conversion of adsorbed CH3CH(CH3)OH to adsorbed CH3CH(CH2)OH plus adsorbed hydrogen on Ru(0001) covered beforehand by 2.9 TMM per nm², 1.02 nm² cell, tmm: trimethylenemethane; harmonic transition-state theory on optB88-vdW//rev-vdW-DF2 (remark: the same calculation in rev-vdW-DF2 missed its lab check on clean surfaces' barriers; may be too fast, as any rise to the separated fragments isn't counted); log10 of the forward rate coefficient in s⁻¹ at 200 °C: -3.9; log10 of the forward rate coefficient in s⁻¹ at 300 °C: -1.4; log10 of the forward rate coefficient in s⁻¹ at 400 °C: 0.4; log₁₀ of the reaction probability per gas-surface collision at 300 °C, without blocking by the layer: -13.3